DFT results

According to B3LYP-D3(BJ) energies with OrbMol vibrations in transition-state theory and a hole-coating simulation, BCl2(OCH2CF3) (150 °C) has a log₁₀ of the slower surface's fractional coverage θ_slow of -4.90.
According to B3LYP-D3(BJ) energies with OrbMol vibrations in transition-state theory and a hole-coating simulation, (azetidin-1-yl)(isopropylamino)(methyl)silane at 230 °C has a log₁₀ of the slower surface's fractional coverage θ_slow of -9.20.
At the B3LYP-D3(BJ) energies with OrbMol vibrations in transition-state theory and a hole-coating simulation level, SiH3(NH2) (100 °C) shows a log₁₀ of the slower surface's fractional coverage θ_slow of -8.14.
According to B3LYP-D3(BJ) energies with OrbMol vibrations in transition-state theory and a hole-coating simulation, (Me2N)3SiMe at a process temperature of 260 °C has a log₁₀ of the slower surface's fractional coverage θ_slow of -9.31.